First-principles data

With LDA, we obtain for NbSc2Mg2 (space group I4/mmm) (remark: doubtful: it includes the strain energy of another functional's geometry) an E_form of 0.04 eV/atom.
Calculations on AuSrSi2 (space group Cmcm) with r2SCAN+SOC (remark: doubtful: it includes the strain energy of another functional's geometry) yield an E_form of -0.50 eV/atom.